Calculations on Al vacancy diffusion in Al8 Sr3 Y1 (R3m) (path: the easiest that leads in all three directions) with r2SCAN on a learned potential's paths yield an energy barrier for 3D migration of 1.23 eV. Calculations on Sr vacancy diffusion in Cu3 O5 Sr2 (Cmmm) (ion charge: 2, path: the easiest that leads in all three directions) with r2SCAN on a learned potential's paths yield an energy barrier for 3D migration of 4.01 eV.